First-principles data

At the r2SCAN level, the (100) face of MgTi2Pt2 (P4/mbm) (7.5 Å thick film) shows a density of electronic states g(E) within roughly 0.2 eV on either side of the Fermi level of 0.991 states/eV per atom. At the LDA level, the (001) face of Pd2Al (Pnma) (3.9 Å thick film) (remark: doubtful) shows a density of electronic states g(E) within roughly 0.2 eV on either side of the Fermi level of 0.516 states/eV per atom. At the HSE06 level, the (100) surface of CrCo3 (I4/mmm) (3.5 Å film) shows a density of electronic states g(E) within roughly 0.2 eV on either side of the Fermi level of 0.362 states/eV per atom, a near-EF spin polarization of -42.66 % and a maximum site-projected spin moment of 3.748 Bohr magnetons. According to TM, the (010) face of Hf2ZrIrAu2Al3 (Amm2) (17.5 Å thick film) has a density of electronic states g(E) within roughly 0.2 eV on either side of the Fermi level of 0.557 states/eV per atom. According to r²SCAN+rVV10, the (100) face of Co3PtPd2 (C2/m) (21.9 Å thick film) has a density of electronic states g(E) within roughly 0.2 eV on either side of the Fermi level of 0.884 states/eV per atom, a near-EF spin polarization of -70.42 % and a maximum site-projected spin moment of 2.205 Bohr magnetons. According to r²SCAN+SOC, the (110) surface of MoRhPt (I4mm) (7.7 Å film) has a density of electronic states g(E) within roughly 0.2 eV on either side of the Fermi level of 1.040 states/eV per atom. According to r2SCAN, a slab model of the (110) surface of Sc4Ru3Si (slab thickness of about 9 Å, surface indexed in the ordered cell) has a density of electronic states g(E) within roughly 0.2 eV on either side of the Fermi level of 0.742 states/eV per atom. According to HSE06, LaNiRhSn2 (P4/nmm) has a density of electronic states g(E) within roughly 0.2 eV on either side of the Fermi level of 0.375 states/eV per atom. According to LDA, PdNi2B (Cmcm) has a density of electronic states g(E) within roughly 0.2 eV on either side of the Fermi level of 0.625 states/eV per atom. According to AM05, a slab model of the (100) surface of Zn2InAl2 (slab thickness of about 10 Å, surface indexed in the ordered cell) (remark: doubtful) has a density of electronic states g(E) within roughly 0.2 eV on either side of the Fermi level of 0.404 states/eV per atom. At the PBEsol level, CaFeNiAs2 (I-4m2) (remark: not the ground state) shows a density of electronic states g(E) within roughly 0.2 eV on either side of the Fermi level of 0.560 states/eV per atom, a near-EF spin polarization of 7.32 %, a Hill shear modulus of 50.84 GPa, an aggregate Young's modulus Y (VRH) of 128.4 GPa, a C11 of 180.4 GPa and a C12 of 44.34 GPa. At the BEEF-vdW level, Bi2InSbTe6 (Imm2) shows a density of electronic states g(E) within roughly 0.2 eV on either side of the Fermi level of 0.559 states/eV per atom.